* free-standing (011) slab of polar orthorhombic (Pca21) HfO2 with 8 cation layers, polar axis c, with 4 H2O taken up on each face and 1 × (H⁺ taken off on the positive face and H⁺ added on the negative face) per 37 Å² cell: LDA on r²SCAN+rVV10 geometries (remark: not checked against measurements; some molecules are loosely bound and turn easily; sensitive to the arrangement of H) vacuum level of the positively polarized surface relative to the negatively polarized surface 0.70 eV